{"formula": "monoclinic ordered Sn0.5Ge0.5Bi2Te4", "sg": "C2/m", "case": "two-dimensional crystal, N = 2 layers", "xc": "HSE06@PBE", "electron affinity [eV]": 4.16}
{"formula": "γ-Y2Si2O7", "case": "(010) face, film 5.4 angstroms in thickness", "xc": "GGA-PBEsol", "E_vac − E_VBM [eV]": 6.24}
{"formula": "trigonal ordered W0.5Mo0.5SeTe", "sg": "P3m1", "case": "Bi_Se (site 1 of 4), sublattice concentration 1/16", "xc": "RPBE", "remark": "doubtful: it includes the strain energy of another functional's geometry", "substitutional energy [eV]": 2.18}
{"formula": "trigonal GaAl2PAs2", "sg": "P3m1", "case": "Ge_As (next to 4 Al), sublattice concentration 1/8", "xc": "GGA-PBEsol", "substitutional energy [eV]": 1.72}